{"formula": "Rb3Y2SbTe6", "sg": "C2/m", "xc": "r²SCAN+rVV10 shifted to the HSE06 gap", "refractive index at 589 nm (perpendicular to the ab plane)": 2.87, "refractive index at 589 nm (along b)": 3.42, "refractive index at 589 nm (along a)": 3.42}
{"formula": "La2ZnBi4", "sg": "P-4m2", "xc": "r²SCAN+rVV10", "absorption of a small sphere in water (400 to 700 nm) [μm²/μm³]": 12, "absorption of a small sphere in water (700 to 1350 nm) [μm²/μm³]": 7.5}
{"formula": "CdSb2F8", "sg": "C2/m", "xc": "r²SCAN+rVV10", "nearest neighbours (Sb–F) [Å]": 1.97, "nearest neighbours (Cd–F) [Å]": 2.21}
{"formula": "Sc6C2ON2", "sg": "C2/m", "xc": "DFT (r2SCAN)", "field gradient Vzz (N) [×10²¹ V/m²]": -0.65, "field gradient's asymmetry (N)": 0.08, "quadrupole coupling size (N) [MHz]": 0.320, "highest NQR line (N) [MHz]": 0.246}
{"formula": "YbC2", "sg": "I4/mmm", "xc": "DFT (r2SCAN)", "density [g/cm³]": 7.81, "experiment": "density 8.097 g/cm³ (X-ray)"}
{"formula": "C₁₆H₁₄N₈S₂", "sg": "P2₁/c", "xc": "r²SCAN+rVV10", "energy above hull [meV/atom]": 294, "cohesive energy [eV/atom]": 4.91, "density [g/cm³]": 1.55}
{"formula": "Zr₄NiPd", "sg": "Cmmm", "xc": "DFT (r2SCAN)", "states at the Fermi level per eV per atom of its element (Zr 4d)": 0.68, "states at the Fermi level per eV per atom of its element (Ni 3d)": 0.56, "states at the Fermi level per eV per atom of its element (Pd 4d)": 0.24}
{"formula": "CoPdPt₃", "sg": "C2/m", "xc": "DFT (r2SCAN)", "field gradient Vzz (Co) [×10²¹ V/m²]": 4.55, "field gradient's asymmetry (Co)": 0.09, "quadrupole coupling size (Co) [MHz]": 46.2, "highest NQR line (Co) [MHz]": 9.90, "field gradient Vzz (Pd) [×10²¹ V/m²]": -2.17, "field gradient's asymmetry (Pd)": 0.77}
{"formula": "CuPtAsS2", "sg": "Cmc21", "xc": "HSE06 with spin–orbit coupling", "mean electron mass [m_e]": 0.36}
{"formula": "PbAl₃(BO₃)₄", "sg": "R32", "xc": "DFT (r2SCAN)", "net spin moment (with spin-orbit coupling) [μB per formula unit]": 0.74}
{"formula": "YInGe₂", "sg": "P4/mmm", "xc": "DFT (r2SCAN)", "reflectance (450 nm) [%]": 64, "reflectance (550 nm) [%]": 67, "reflectance (633 nm) [%]": 74, "reflectance (650 nm) [%]": 75}
{"formula": "Pb₃Gd₈O₈", "sg": "C2/m", "xc": "DFT (r2SCAN)", "sizes of spin moments (with spin-orbit coupling, Gd) [μB]": 6.81}